TiFe2Al (space group No. 123), -1.5% (100) biaxial strain | WC | net magnetic moment: 0.0 μB/atom; vs lab value: unstrained TiFe2Al (phase not stated): saturation moment per atom 0.0275 μB (4.2 K)
Fe12Co3Ni (space group No. 221) | DFT-LDA | net magnetic moment: 2.3 μB/atom
cubic perovskite potassium manganese trichloride, -1% (111) biaxial strain | SCAN+rVV10 | net magnetic moment: 0.0 μB/atom
HfFe4Al (space group F-43m), spins up-up-down-down | PBEsol+SOC | net magnetic moment: 0.0 μB/atom
DyPd2Pb (space group Fm-3m) | PBEsol+SOC | net magnetic moment: 1.2 μB/atom
SrMnSn3 (space group No. 221), fixed SrMnGa3 cell | DFT-LDA | net magnetic moment: 0.3 μB/atom
Ti3MnS6 (space group No. 148) | rSCAN | net magnetic moment: 0.3 μB/atom
Ni4Co2AuIn3 (space group No. 6) | DFT-LDA | net magnetic moment: 0.4 μB/atom
FeCo2Ni2Pt (space group Amm2), Amm2 order with 57% unlike pairs | OFR2 | net magnetic moment: 1.3 μB/atom
Co2Pt2PdMn2Ni (space group No. 12) | GGA-PBEsol | net magnetic moment: 1.4 μB/atom
P3-NaVS2, uniaxial strain ∥ [11-20]: +2%, transverse dimensions constant | DFT-LDA (remark: not the ground state) | net magnetic moment: 0.5 μB/atom
UPt2Al3 (space group No. 191) | GGA-PBEsol (remark: not the ground state) | net magnetic moment: 0.3 μB/atom
Mn3B4 (space group No. 71), -0.8% (100) biaxial strain | GGA-PBEsol | net magnetic moment: 0.6 μB/atom
Mn2Ru3Zn (space group No. 164) | BEEF-vdW | net magnetic moment: 0.8 μB/atom
ferric antimonate (space group No. 88), under 6 GPa | r²SCAN | net magnetic moment: 0.8 μB/atom
K5CoSeO2 (space group No. 123) | GGA-PBEsol | net magnetic moment: 0.2 μB/atom